Calculated properties

[r2SCAN+rVV10] H-covered AlN(10-10) at a coverage of 2.2 H atoms/nm², starting from the clean surface, 0.93 nm² surface cell (remark: from a provisional projection): initial mean ICOHP of intact N–Al backbonds, surface N later bonded to 1 added H = -6.81 eV, mean ICOHP per intact N–Al back bond in the modified surface, surface N carrying 1 added H = -5.39 eV
[r2SCAN+rVV10] HF-treated Al2O3(0001) (alpha phase, bare before treatment, 10.2 molecules adsorbed per nm²), 1.37 nm² surface cell (remark: a rebuilt layer, which a real surface needn't reach; from a provisional projection): average ICOHP per intact O–Al backbond prior to modification, for raised surface O coordinated to 2 added H = -6.94 eV, average ICOHP(O–Al) after modification over the back bonds that remain intact for a lifted surface O bound to 2 added H = -5.43 eV
[r2SCAN+rVV10] S-covered RuAl(110) at a coverage of 4.0 S atoms/nm², starting from the clean surface, 1.00 nm² surface cell (remark: from a provisional projection; r2SCAN+rVV10's magnetism here may be an artefact): initial mean ICOHP of intact Ru–Al backbonds, surface Ru later bonded to 1 added S = -1.94 eV, mean ICOHP per intact Ru–Al back bond in the modified surface, surface Ru carrying 1 added S = -1.76 eV
[r2SCAN+rVV10] H-covered NiAl(110) at a coverage of 17.3 H atoms/nm², starting from the clean surface, 0.92 nm² surface cell (remark: from a provisional projection): initial mean ICOHP of intact Ni–Al backbonds, surface Ni later bonded to 3 added H = -1.56 eV, mean ICOHP per intact Ni–Al back bond in the modified surface, surface Ni carrying 3 added H = -1.11 eV
[r2SCAN+rVV10] O adsorbed on clean Al(110), coverage 4.4 nm⁻², 0.90 nm² surface cell (remark: a rebuilt layer, which a real surface needn't reach; from a provisional projection): average ICOHP of the intact Al–Al back bonds before surface modification, for a lifted surface Al that binds 1 added O = -2.49 eV, mean ICOHP of unbroken backbonds to Al after surface modification (lifted surface Al bound to 1 of the added O atoms) = -1.60 eV